A surface Ni atom (bonded to 6 Al and 4 Ni, and to Zr of the adsorbate; 0.2 Å below the adsorbate-free surface's top heavy atom) beside intact adsorbed ZrCl4 on bare (110) face of NiAl (adsorbed at a surface density of 1.08 × 10¹⁴ per cm²) was studied in PBEsol ΔSCF on r2SCAN+rVV10 geometries (remark: its lab check passed, but had no case like this), where its Ni 2p3/2 core-electron binding energy (CEBE) from E_F on a scale anchored to one measured line equals 853.43 eV and its XPS chemical shift of Ni 2p3/2 from the substrate component equals 0.56 eV.
Within RPBE ΔSCF on r2SCAN+rVV10 geometries, a surface Ni atom (bonded to 4 Si, and to S of the adsorbate; 0.2 Å above the adsorbate-free surface's top heavy atom) beside reacted SF6 (split into F3S (on Ni) and 3 × F (on Si)) on pristine NiSi(010) in the Pnma setting with b as the smallest lattice parameter (adsorbed at a surface density of 0.89 × 10¹⁴ per cm²) (remark: its lab check passed, but had no case like this; the thin slab distorts; the surface is metastable, as it has a lower form; its calibration, in a metal, may not carry over; other products may be lower) is found to have a Ni 2p3/2 core-electron binding energy (CEBE) from E_F on a scale anchored to one measured line of 854.05 eV.